Simulation summary

Formula & Symmetry & Case & Theory & Lowest optical phonon frequency at Γ (imaginary shown as negative) [cm-1] \\
\hline
MoW2 & I4/mmm & same cell size and shape as NbW2 & r²SCAN & 136.4 \\